First-principles data

Task: estimate the RPBE result for the (101̄0) face of hafnium(III) nitride [P6₃/mmc] (d_slab = 10.8 Å).
Answer: electronic DOS in a window of about ±0.2 eV centered on the Fermi energy 0.363 states/eV per atom

Task: estimate the rSCAN result for the (110) face of Ru₂TaV [P4/mmm] (d_slab = 4.1 Å).
Answer: electronic DOS in a window of about ±0.2 eV centered on the Fermi energy 1.211 states/eV per atom

Task: estimate the DFT-LDA result for MoN₂V [P6₃/mmc].
Answer: electronic DOS in a window of about ±0.2 eV centered on the Fermi energy 0.301 states/eV per atom

Q: What does WC give for the (100) face of MoSi₆W₂ [C2/m] (d_slab = 7.8 Å)?
A: The electronic DOS in a window of about ±0.2 eV centered on the Fermi energy is 0.569 states/eV per atom.

Q: What does DFT (PBEsol) give for the (101̄0) face of Co₃Fe₃NiPd₂ [P31m] (d_slab = 15.4 Å) (remark: doubtful)?
A: The electronic DOS in a window of about ±0.2 eV centered on the Fermi energy is 1.133 states/eV per atom and the largest local spin magnetic moment μ_spin is 2.903 μ_B.

Q: What does DFT (PBE) give for the (001) face of elemental sulfur [Pm3̄m] (d_slab = 10.2 Å) (remark: doubtful: the cells may differ in a second way, such as a distortion that only some of them made, so their differences needn't come from the stated change)?
A: The electronic DOS in a window of about ±0.2 eV centered on the Fermi energy is 0.503 states/eV per atom.

Task: estimate the DFT (PBEsol) result for the (110) face of δ′-dititanium nitride (d_slab = 5.8 Å).
Answer: electronic DOS in a window of about ±0.2 eV centered on the Fermi energy 0.994 states/eV per atom

Task: estimate the DFT (PBE) result for AgIrRu₂ [Pmmm].
Answer: electronic DOS in a window of about ±0.2 eV centered on the Fermi energy 1.176 states/eV per atom, Fermi velocity averaged over the Fermi surface 3.265 10⁵ m/s, Hill-averaged shear modulus GH 114.3 GPa, E_VRH 289.0 GPa, Poisson's ratio (Hill) 0.265 and isotropic aggregate VP 5.055 km/s

Task: estimate the DFT-LDA result for Co₂Ru [P3̄m1].
Answer: electronic DOS in a window of about ±0.2 eV centered on the Fermi energy 1.556 states/eV per atom, Fermi velocity averaged over the Fermi surface 3.121 10⁵ m/s, spin polarization ratio near the Fermi energy -21.43 % and largest local spin magnetic moment μ_spin 1.326 μ_B

Task: estimate the DFT-LDA result for an atomically thin sheet of 4Hc-tantalum(IV) selenide (thickness of 4 layers).
Answer: electronic DOS in a window of about ±0.2 eV centered on the Fermi energy 0.788 states/eV per atom

Q: What does DFT (PBE) give for hcp copper?
A: The electronic DOS in a window of about ±0.2 eV centered on the Fermi energy is 0.333 states/eV per atom and the Fermi velocity averaged over the Fermi surface is 9.628 10⁵ m/s.

Task: estimate the DFT (PBE) result for the (110) face of Cu₃Ni₂ [I4/mmm] (d_slab = 3.5 Å).
Answer: electronic DOS in a window of about ±0.2 eV centered on the Fermi energy 1.185 states/eV per atom, spin polarization ratio near the Fermi energy -67.41 % and largest local spin magnetic moment μ_spin 0.502 μ_B

Q: What does vdW-DF-cx give for C40 tantalum disilicide?
A: The electronic DOS in a window of about ±0.2 eV centered on the Fermi energy is 0.338 states/eV per atom.

Task: estimate the RPBE result for an atomically thin sheet of CdI2-type iron dibromide (thickness of 4 layers).
Answer: electronic DOS in a window of about ±0.2 eV centered on the Fermi energy 0.857 states/eV per atom, spin polarization ratio near the Fermi energy -100 % and largest local spin magnetic moment μ_spin 3.402 μ_B

Q: What does r2SCAN meta-GGA give for the (101̄0) face of Al₂Si [P3̄m1] (d_slab = 22.2 Å)?
A: The electronic DOS in a window of about ±0.2 eV centered on the Fermi energy is 0.367 states/eV per atom.

Task: estimate the DFT-LDA result for AgCuInSn [Pmn2₁].
Answer: electronic DOS in a window of about ±0.2 eV centered on the Fermi energy 0.353 states/eV per atom